- orthorhombic LiNa<sub>5</sub>TePo<sub>2</sub> (Imm2, No. 44): GGA-PBEsol orientationally averaged electronic relative permittivity ε<sub>r</sub>,∞ 5.059, direction-averaged n(0) 2.249
- Mg2HgCd2S5 (I-4m2), at 1.5 GPa: GGA-PBEsol (remark: doubtful) orientationally averaged electronic relative permittivity ε<sub>r</sub>,∞ 5.925, direction-averaged n(0) 2.434
- monoclinic AuKICl (Cm, No. 8): r2SCAN meta-GGA orientationally averaged electronic relative permittivity ε<sub>r</sub>,∞ 2.567, direction-averaged n(0) 1.602
- Mg6NPAs2 (Fm-3m): GGA-PBEsol (remark: doubtful) orientationally averaged electronic relative permittivity ε<sub>r</sub>,∞ 13.51, direction-averaged n(0) 3.675
- tetragonal AgRb<sub>2</sub>Cl<sub>7</sub> (I4/mmm, No. 139): GGA-PBEsol (remark: doubtful) orientationally averaged electronic relative permittivity ε<sub>r</sub>,∞ 6.350, direction-averaged n(0) 2.520
- CaAg2SiTe4 (I-42m): GGA-PBEsol (remark: doubtful) orientationally averaged electronic relative permittivity ε<sub>r</sub>,∞ 8.839, direction-averaged n(0) 2.973
- Ga2BAs2Sb (Imm2): GGA-PBEsol (remark: doubtful) orientationally averaged electronic relative permittivity ε<sub>r</sub>,∞ 14.03, mean phonon thermal conductivity κ<sub>ph</sub> at a temperature of 300 K 30.98 W m⁻¹ K⁻¹, isotropic average of the lattice thermal conductivity tensor at 300 K in the absence of isotopic disorder 31.84 W m⁻¹ K⁻¹, direction-averaged n(0) 3.745
- monoclinic Cd<sub>4</sub>BeMgSe<sub>2</sub>Te<sub>4</sub> (C2, No. 5), +1% uniaxial strain along [010]: GGA-PBEsol (remark: doubtful) orientationally averaged electronic relative permittivity ε<sub>r</sub>,∞ 7.902, direction-averaged n(0) 2.811
- triclinic SnRbK<sub>3</sub>GeAs<sub>4</sub> (P1, No. 1): GGA-PBEsol (remark: doubtful) orientationally averaged electronic relative permittivity ε<sub>r</sub>,∞ 7.140, direction-averaged n(0) 2.672
- monoclinic Ag<sub>4</sub>SrBaS<sub>4</sub> (C2/m, No. 12): GGA-PBEsol (remark: doubtful) orientationally averaged electronic relative permittivity ε<sub>r</sub>,∞ 7.897, direction-averaged n(0) 2.810
- tetragonal NbLi<sub>3</sub>O<sub>4</sub> (I4/mmm, No. 139), +1.5% biaxial strain in the (110) plane: GGA-PBEsol (remark: doubtful) orientationally averaged electronic relative permittivity ε<sub>r</sub>,∞ 4.899, direction-averaged n(0) 2.213
- triclinic CdZnSi<sub>2</sub>P<sub>3</sub>As (P1, No. 1): r²SCAN+D4 orientationally averaged electronic relative permittivity ε<sub>r</sub>,∞ 10.01, direction-averaged n(0) 3.164
- monoclinic PbTl<sub>2</sub>I<sub>3</sub>Cl (Cm, No. 8): GGA-PBEsol orientationally averaged electronic relative permittivity ε<sub>r</sub>,∞ 5.348, direction-averaged n(0) 2.312
- trigonal Al<sub>2</sub>InN<sub>3</sub> (P3m1, No. 156), +2.25% biaxial strain in the (10-10) plane, other dimensions held: r²SCAN+D4 (remark: doubtful) orientationally averaged electronic relative permittivity ε<sub>r</sub>,∞ 5.310, direction-averaged n(0) 2.304
- Ba3SiS4O (R3m): r2SCAN meta-GGA orientationally averaged electronic relative permittivity ε<sub>r</sub>,∞ 4.181, direction-averaged n(0) 2.045, birefringence Δn (n<sub>e</sub> − n<sub>o</sub>) -0.142
- monoclinic KGeF<sub>3</sub> (P2<sub>1</sub>/m, No. 11): r2SCAN meta-GGA orientationally averaged electronic relative permittivity ε<sub>r</sub>,∞ 2.314, direction-averaged n(0) 1.521